Crystal & Symmetry & Case & Functional & Nearest-neighbour distance d_NN of Si (neighbour: Ga), charge 0 [angstrom] & Magnitude of the Si displacement from its lattice site for defect charge 0 [angstrom] \\
\hline
luzonite Ga3AlAs4 & P-43m & Si on As's site, an ordered alloy & DD-RSH-CAM & 2.39 & 0.06 \\